Calculated properties

PBE0-D3(BJ)/SMD//B3LYP-D4 predicts that the aqueous cleavage of the B-N bond of B(NH2)(OH)-NHB(NH2)2 (a cluster model of boron nitride) by HF2⁻ (associative pathway, 3 additional explicit waters, etchant concentration 1 mol/L) (remark: this method missed its lab check; in ωB97M-V/SMD it lies below a neighboring minimum, so is no barrier from that side) has a Gibbs energy of the third transition state relative to the separated reactants (H transfer, 25 °C) of 34.5 kJ/mol.

ωB97M-V/SMD//B3LYP-D4 gives the aqueous-phase reaction of HF2⁻ with the hydrogen-terminated Si9 cluster of Si(100) that cleaves the SiF-Si bond under the surface dimer (associative pathway, 3 additional explicit waters, etchant concentration 1 mol/L) (remark: this method missed its lab check; no saddle was found, so a constrained structure stands in for it) a Gibbs energy of the third transition state relative to the separated reactants (Si-F forms and H transfer, 25 °C) of 65.3 kJ/mol.

ωB97M-V/C-PCM//B3LYP-D4 gives the aqueous cleavage of the Si-Ge bond of Si(SiH3)2(OH)-GeH3 (a cluster model of SiGe) by HF2⁻ (3 further explicit waters, etchant at 1 mol/L, associative path) (remark: this method missed its lab check; in ωB97M-V/SMD it lies below a neighboring minimum, so is no barrier from that side) a Gibbs energy of the third transition state relative to the separated reactants (H transfer, 25 °C) of 33.4 kJ/mol.

PBE0-D3(BJ)/SMD//B3LYP-D4 gives the breaking of the Si-N bond by HF2⁻(aq) in SiN_x modeled as the cluster Si(NHSiH3)2(NH2)-NHSiH3 (associative pathway, 3 additional explicit waters, etchant concentration 1 mol/L) (remark: this method missed its lab check; in ωB97M-V/SMD it lies below a neighboring minimum, so is no barrier from that side) a Gibbs energy of the third transition state relative to the separated reactants (H transfer, 25 °C) of 41.2 kJ/mol.

LC-ωPBE-D3(BJ)/SMD//B3LYP-D4 predicts that the aqueous cleavage of the B-N bond of B(OH)2-NHBH2 (a cluster model of boron nitride) by acid hydrolysis with H3O⁺ (associative pathway, 3 additional explicit waters, etchant concentration 1 mol/L) (remark: this method missed its lab check; in ωB97M-V/SMD it lies below a neighboring minimum, so is no barrier from that side; probably too high, as the hydronium must stay beside the bond) has a Gibbs energy of the third transition state relative to the separated reactants (B-N breaks and H transfer, 25 °C) of 68.6 kJ/mol.

PBE0-D3(BJ)/SMD//B3LYP-D4 predicts that the aqueous cleavage of the Si-O bond of SiF3-OSi(OH)F2 (a cluster model of SiO2) by HF with H3O⁺ (3 further explicit waters, etchant at 1 mol/L, its parts already together, associative path) (remark: this method missed its lab check; in ωB97M-V/SMD it lies below a neighboring minimum, so is no barrier from that side) has a Gibbs energy of the third transition state relative to the separated reactants (H transfer, 25 °C) of 34.7 kJ/mol and a Gibbs energy of the fourth transition state relative to the separated reactants (Si-O breaks, 25 °C) of 42.5 kJ/mol.

ωB97M-V/SMD//B3LYP-D4 gives Si–O bond cleavage in Si(OSiH3)2(OH)-OSiH3 (a cluster model of SiO2) by HF together with H3O⁺ in aqueous solution (with 3 extra water molecules treated explicitly, 1 mol L⁻¹ preassembled etchant, via an associative pathway) (remark: this method missed its lab check; in ωB97M-V/SMD it lies below a neighboring minimum, so is no barrier from that side) a Gibbs energy of the third transition state relative to the separated reactants (Si-O breaks, 25 °C) of 35.1 kJ/mol.

LC-ωPBE-D3(BJ)/SMD//B3LYP-D4 gives Si-O bond breaking by HF(aq) in SiO2 modeled as a Si(OSiH3)(OH)2-OH cluster (associative pathway, 3 additional explicit waters, etchant concentration 1 mol/L) (remark: this method missed its lab check) a Gibbs energy of the third transition state relative to the separated reactants (Si-O breaks, 25 °C) of 34.2 kJ/mol and a Gibbs energy of the product complex relative to the separated reactants (25 °C) of -0.6 kJ/mol.

ωB97M-V/C-PCM//B3LYP-D4 gives Si–N bond cleavage by H2O in the hydrogen-rich nitride or polysilazane cluster model SiH2(NH2)-NHSiH3 in aqueous solution (microsolvated by 3 additional waters, in pure water, associative channel) (remark: this method missed its lab check; in ωB97M-V/SMD it lies below a neighboring minimum, so is no barrier from that side) a Gibbs energy of the third transition state relative to the separated reactants (H transfer, 25 °C) of 24.7 kJ/mol.

ωB97M-V/SMD//B3LYP-D4 gives aqueous-phase rupture of the Zr–N linkage in Zr(OH)3-NHZr(OH)3, a molecular model of surface-oxidised zirconium nitride, by H2O2 whose O–O bond stays unbroken (plus 3 explicit H2O, etchant conc. 1 M, route beginning with attachment of the incoming group to the metal) (remark: this method missed its lab check; in ωB97M-V/SMD it lies below a neighboring minimum, so is no barrier from that side; includes the metal's uptake of water; the metal may hold too few waters; forms with a further bridge, which can be much lower, were left out) a Gibbs energy of the third transition state relative to the separated reactants (Zr-O forms and H transfer, 25 °C) of -160.0 kJ/mol.

PBE0-D3(BJ)/SMD//B3LYP-D4 gives the aqueous cleavage of the Ge-O bond of Ge(OH)3-OGe(OH)3 (a cluster model of GeO2) by H2PO4⁻ (3 further explicit waters, etchant at 1 mol/L, associative path) (remark: this method missed its lab check; in ωB97M-V/SMD it lies below a neighboring minimum, so is no barrier from that side) a Gibbs energy of the third transition state relative to the separated reactants (Ge-O breaks, 25 °C) of 14.9 kJ/mol.

ωB97M-V/C-PCM//B3LYP-D4 predicts that the aqueous cleavage of the Si-Si bond of SiH(OSiH3)2-SiH3 (a cluster model of silicon's native oxide) by HF (associative pathway, 3 additional explicit waters, etchant concentration 1 mol/L) (remark: this method missed its lab check; in ωB97M-V/SMD it lies below a neighboring minimum, so is no barrier from that side) has a Gibbs energy of the third transition state relative to the separated reactants (2 H transfers, 25 °C) of 72.9 kJ/mol.

PBE0-D3(BJ)/SMD//B3LYP-D4 predicts that hydrolysis of Si(OSiH3)(OH)F–OSiH3 (a cluster mimicking SiO2) at the Si–O bond promoted by H3PO4(aq) (associative pathway, 3 additional explicit waters, etchant concentration 1 mol/L) (remark: this method missed its lab check; in ωB97M-V/SMD it lies below a neighboring minimum, so is no barrier from that side) has a Gibbs energy of the third transition state relative to the separated reactants (H transfer, 25 °C) of 48.9 kJ/mol and a Gibbs energy of the fourth transition state relative to the separated reactants (Si-O breaks, 25 °C) of 54.3 kJ/mol.

ωB97M-V/C-PCM//B3LYP-D4 gives hydrolytic Ge–Si cleavage facilitated by aqueous F⁻ in a Ge(SiH3)(OH)2-SiH3 cluster representing SiGe (associative pathway, 3 additional explicit waters, etchant concentration 1 mol/L) (remark: this method missed its lab check; in ωB97M-V/SMD it lies below a neighboring minimum, so is no barrier from that side) a Gibbs energy of the third transition state relative to the separated reactants (2 H transfers, 25 °C) of 116.0 kJ/mol.

ωB97M-V/SMD//B3LYP-D4 gives Ga-P bond breaking by HBr(aq) in GaP modeled as a GaCl2(H2O)-PH2 cluster (1 M pre-complexed etchant, +3 explicit H2O, new metal-ligand bond forms first) (remark: this method missed its lab check; in ωB97M-V/SMD it lies below a neighboring minimum, so is no barrier from that side; includes the metal's uptake of water; the metal may hold too few waters) a Gibbs energy of the third transition state relative to the separated reactants (Ga-P breaks, 25 °C) of -15.3 kJ/mol.

LC-ωPBE-D3(BJ)/SMD//B3LYP-D4 predicts that the aqueous oxidation of the Ga-P bond of Ga(OH)2(H2O)-PH2 (a cluster model of GaP) by Cl2 (3 further explicit waters, etchant at 1 mol/L, multistep oxidation) (remark: this method missed its lab check; in ωB97M-V/SMD it lies below a neighboring minimum, so is no barrier from that side; the vibrations don't confirm a saddle; includes the metal's uptake of water; the metal may hold too few waters) has a Gibbs energy of the third transition state relative to the separated reactants (Ga-Cl forms and P-Cl breaks, 25 °C) of -243.1 kJ/mol.